Simulation summary

InGaZnO4 in the amorphous state, Zn atom (bonded to 4 O; 2.91 Å from the defect) at an O vacancy holding one H (charge -1; as H on metal; the missing O was bonded to 1 Ga and 2 Zn; nearest metals Zn at 1.9 Å, Ga at 2.0 Å, Zn at 2.1 Å, Ga at 2.6 Å and Zn at 2.9 Å) by r2SCAN (remark: such values missed their lab check; a learned potential made the glass; metals trap two of the electrons, and in HSE06 such forms are almost never as stable as charge +1; includes a lasting rearrangement of the glass) → C_Q (e²qQ/h) of ⁶⁷Zn -9.0 MHz, asymmetry ηQ of the quadrupole coupling tensor 0.52